According to DFT-HSE06, Sc₅Rh intermetallic [C2/m] has a V/N of 22.3 A^3/atom.
At the DFT (LDA) level, ordered BeSiP₁.₅As₀.₅ [C2] shows a V/N of 16.7 A^3/atom.
At the DFT-PBEsol level, ordered Hf₀.₅Zr₀.₅GeO₄ [I-4m2] shows a V/N of 11.7 A^3/atom.
At the PET-OMAD-S (machine-learned potential) level, the calcium magnesium oxide Ca₆Mg₂O [Fm-3m] shows a V/N of 28.9 A^3/atom.
At the Stillinger-Weber (force field) level, ordered Hg₀.₂₅Zn₀.₇₅Se₀.₅Te₀.₅ [P3m1] (+3% uniaxial strain along [11-20]) shows a V/N of 26.8 A^3/atom.
According to DFT (LDA), rock-salt magnesium selenide has a V/N of 19.6 A^3/atom.
According to DFT-HSE06, NaNbS3 [R-3] has a V/N of 22.9 A^3/atom.
At the DFT-PBEsol level, the lead magnesium tin telluride Pb₂MgSnTe₄ [R3m] shows a V/N of 31.0 A^3/atom.
At the DFT-r2SCAN level, Y₂Sc intermetallic [Cmcm] shows a V/N of 30.4 A^3/atom.
At the PET-OMat-S (machine-learned potential) level, Ni₄ZnAl₃ intermetallic [P4/mmm] shows a V/N of 12.0 A^3/atom.
According to DFT-HSE06, YFeSi [P4/nmm] has a V/N of 17.4 A^3/atom.
According to DFT-PBEsol, the strontium copper selenide SrCu₂Se₂ [I4/mmm] has a V/N of 19.4 A^3/atom.